Calculated properties

amorphous HfO2 with 6.7 OH per nm², surface O atom (bonded to 2 Hf, and to Si of the adsorbate; 1.3 Å below the adsorbate-free surface's top heavy atom) beside reacted SiH2 (turned into H3OSi (with OH from the slab, on O)), coverage 0.84 per nm²; r²SCAN+rVV10 (remark: one small patch, and a learned potential made the glass; other products may be lower); smallest bond length d(O–Hf) 2.11 Å; maximum O–Hf bond length 2.26 Å; O(surface)-Si(adsorbate) bond distance 1.66 Å